We ran rev-vdW-DF2 on a sheet of AsClSe (P21/m) (thickness of 2 layers) and found that its calculated energy gap is 1.21 eV. When a (10-10) film of BiInO2 (thickness ≈ 9 Å, indices referred to the ordered cell) is calculated with DFT-HSE06, the calculated energy gap is 0.00 eV. We ran DFT-r2SCAN on MgCd3O4 (Pmmm) and found that its calculated energy gap is 0.43 eV. We ran HSEsol on Co5CuGa4 (P4/mmm) and found that its calculated energy gap is 0.00 eV. When a CuNiSiSr(11-20) slab (R3m) (thickness t = 4.0 Å) is calculated with DFT-HSE06, the calculated energy gap is 0.00 eV. We ran DFT-PBEsol on the (10-11) surface of Ba6Sr8Ca (R-3) (8.6 Å film) and found that its calculated energy gap is 0.00 eV. We ran DFT-HSE06 on a (110) film of Al3Rh2Ti (approximately 8 Å thick, indexed in the ordered unit cell, with Cu on the outermost Al sites) and found that its calculated energy gap is 0.00 eV. When Ge3MoNi2 (Pmc21) is calculated with BEEF-vdW, the calculated energy gap is 0.00 eV.